{"compound": "fluorinated monoclinic ZrO2(001), with 7.5 bridging F per nm²", "system": "etch step *ZrF2 + HF(g) → *ZrF2-F + H (on 1 O) (HF splitting its H-F bond), 1.07 nm² slab cell", "method": "r²SCAN+rVV10", "length of the new Zr-F bond in the product [Å]": 1.93}